We ran r2SCAN on an O atom (bonded to 3 Zn; to 4 Zn without the defect; 1.61 Å from the defect) at interstitial H (charge -1; as a hydroxyl; nearest metals Zn at 2.3 Å, Zn at 2.3 Å, Zn at 2.6 Å, Zn at 2.7 Å and Zn at 2.9 Å) in amorphous In-Zn oxide (In:Zn = 1:5) (remark: not checked against measurements; a learned potential made the glass; it may ionize in a larger cell; metals trap two of the electrons, and in HSE06 such forms are almost never as stable as charge +1; without the cell's charged background, about 0.2 eV higher per unit of positive charge; with the core hole its sign may differ) and found that its initial-state O 1s core-level binding energy shift relative to the O average in the defect-free film is -0.70 eV and its initial-state O 1s core-level shift (CLS) from the same atom's binding energy in the pristine structure is -0.47 eV. When a free-standing rutile (P42/mnm) GeO<sub>2</sub>(101) slab with 3 cation layers (clean surface) is calculated with r²SCAN+rVV10 (remark: the same calculation in HSE06 missed its lab check; it may have no barrier to the lower form; only metastable; the k-mesh can miss a band edge), the ionisation potential from the bulk valence band maximum averaged over the two faces is 7.54 eV. When an m-ZrO<sub>2</sub> (011) slab in vacuum (P21/c, 8 cation layers) (2 H<sub>2</sub>O adsorbed on each surface per 38 Å² cell) is calculated with r²SCAN+rVV10 (remark: not checked against measurements; sensitive to the arrangement of H), the size of the vacuum-level shift from one face to the other is 0.01 eV and the ionization energy shift with respect to the bare film (referenced to the bulk band edge, average of both faces) is 0.44 eV. We ran PBEsol on the fcc Cu(111) / L12 Al3Li(111) junction (lower crystal first, 19:4 ratio of surface cells, max. strain 1.3%, 23° between close-packed directions of adjacent crystals) (remark: the same calculation in r2SCAN missed its lab check; an idealized interface; a layer is distorted or partly rebuilt) and found that its W<sub>a</sub> for Al<sub>3</sub>Li over Cu is 2.52 J m-2. We ran r²SCAN+rVV10//rev-vdW-DF2 on the reaction CH3CH2CH2CH3* → CH3CH2CH2CH2* + H* on Si-terminated ZrSi2(021) (axes c < a < b) (remark: the same calculation in rev-vdW-DF2 missed its lab check; the barrier may be too low, as DFT didn't follow the whole path) and found that its activation barrier relative to the adsorbed reactant is 1.34 eV and its transition-state level on the energy profile, with the gas-phase reactant as zero is 0.98 eV. We ran r2SCAN on the carbon-molybdenum pair (C<sub>O</sub>–Mo<sub>In</sub>) in c-In<sub>2</sub>O<sub>3</sub> (charge +1, C1 symmetry, atom: the defect's C, with 1 Mo, 3 In and 2 O as neighbours) and found that its single-atom spring constant k<sub>max</sub> along the stiffest direction with all other atoms clamped is 39.3 eV/Å², its second-largest eigenvalue of the single-atom Hessian (all other atoms frozen) is 8.69 eV/Å² and its on-site force constant along the softest direction (all other atoms fixed) is 7.15 eV/Å². When a C atom (bonded to 3 H and Al; one of 2 alike) of intact adsorbed AlHMe2 on pristine RuAl (110) facet (surface coverage 1.00 nm⁻²) is calculated with r²SCAN+rVV10 (remark: partly dissociated, with a bond stretched by over 18%; at best metastable, as a reacted form is lower), the shortest C–H bond is 1.09 Å, the longest C-H bond distance is 1.10 Å, the bond distance R(C–Al) is 1.98 Å and the vertical distance above the highest heavy atom of the adsorbate-free surface is 3.2 Å. We ran detailed balance with unit sticking on rev-vdW-DF2 on adsorbed CH<sub>3</sub>CH<sub>2</sub>CH<sub>3</sub> on the silicon-terminated (210) surface of HfSi (indexed with b < c < a) (remark: this method missed its lab check on binding energies) and found that its base-10 logarithm of the desorption rate constant in s⁻¹ at 200 °C is 10.8, its base-10 logarithm of the desorption rate constant in s⁻¹ at 300 °C is 11.5 and its base-10 logarithm of the desorption rate constant in s⁻¹ at 400 °C is 12.0.